Computed values

Task: estimate the optB86b-vdW result for TiNbSi2 (Immm) (+0.5% biaxial strain in the (001) plane).
Answer: density of electronic states g(E) within roughly 0.2 eV on either side of the Fermi level 0.475 states/eV per atom and mean Fermi velocity ⟨vF⟩ 5.459 10⁵ m/s

Q: What does r2SCAN give for ZrTiSn₂ (Pmn2₁) (-2.25% biaxial strain in the (010) plane) (remark: doubtful)?
A: The density of electronic states g(E) within roughly 0.2 eV on either side of the Fermi level is 0.365 states/eV per atom.

Q: What does r2SCAN+rVV10 give for VSnSe4 (P-3m1)?
A: The density of electronic states g(E) within roughly 0.2 eV on either side of the Fermi level is 0.444 states/eV per atom, the spin polarization near the Fermi level is 71.62 % and the maximum local spin moment is 1.538 Bohr magnetons.

Task: estimate the r2SCAN result for AgCu₂Sn (R3m).
Answer: density of electronic states g(E) within roughly 0.2 eV on either side of the Fermi level 0.212 states/eV per atom

Q: What does PBEsol give for SnSi₂ (P6/mmm) (at 3 GPa)?
A: The density of electronic states g(E) within roughly 0.2 eV on either side of the Fermi level is 0.516 states/eV per atom, the mean Fermi velocity ⟨vF⟩ is 12.11 10⁵ m/s and the ΔH relative to Imma is 153.0 meV atom⁻¹.

Q: What does LDA give for Sn₄As₃ (R3̄m) (remark: doubtful)?
A: The density of electronic states g(E) within roughly 0.2 eV on either side of the Fermi level is 0.354 states/eV per atom.

Task: estimate the PBEsol result for WTa₂Ge₂Si₄ (C2).
Answer: density of electronic states g(E) within roughly 0.2 eV on either side of the Fermi level 0.310 states/eV per atom

Q: What does PBEsol give for Ti₄Al₂CN (P3̄m1) (+0.75% biaxial strain in the (0001) plane)?
A: The density of electronic states g(E) within roughly 0.2 eV on either side of the Fermi level is 0.436 states/eV per atom, the strain energy per atom is 1.416 meV atom⁻¹ and the avg. in-plane stress (+ = tension) is 2.301 GPa.

Task: estimate the LDA result for Sn₂Pb₃Si₃ (Pm) (at 3 GPa).
Answer: density of electronic states g(E) within roughly 0.2 eV on either side of the Fermi level 0.321 states/eV per atom

Task: estimate the PBE result for TaNbC (P2/m) (+1% biaxial strain in the (001) plane, other dimensions held).
Answer: density of electronic states g(E) within roughly 0.2 eV on either side of the Fermi level 0.307 states/eV per atom

Task: estimate the PBEsol result for BSb₃As₄ (Amm2) (on the lattice of BAl3As4).
Answer: density of electronic states g(E) within roughly 0.2 eV on either side of the Fermi level 0.387 states/eV per atom

Task: estimate the r2SCAN+rVV10 result for SnMoSe₄ (P3m1) (at 4 GPa) (remark: doubtful).
Answer: density of electronic states g(E) within roughly 0.2 eV on either side of the Fermi level 0.203 states/eV per atom

Q: What does PW91 give for Cu₂TlSe₂ (I4/mmm) (-2.4% biaxial strain in the (100) plane)?
A: The density of electronic states g(E) within roughly 0.2 eV on either side of the Fermi level is 0.470 states/eV per atom.

Task: estimate the PBEsol result for MnCo₃ (P4/mmm) (+1% biaxial strain in the (001) plane) (remark: doubtful).
Answer: density of electronic states g(E) within roughly 0.2 eV on either side of the Fermi level 1.125 states/eV per atom

Task: estimate the PBE result for WMoO₂S₂ (P6̄m2) (+2% biaxial strain in the (0001) plane).
Answer: density of electronic states g(E) within roughly 0.2 eV on either side of the Fermi level 0.139 states/eV per atom

Q: What does AM05 give for CuO (P42/mmc) (+1% uniaxial strain along [110])?
A: The density of electronic states g(E) within roughly 0.2 eV on either side of the Fermi level is 0.548 states/eV per atom, the mean Fermi velocity ⟨vF⟩ is 3.028 10⁵ m/s, the strain energy per atom is 0.009 meV atom⁻¹ and the uniaxial normal stress (compression negative) is 0.077 GPa.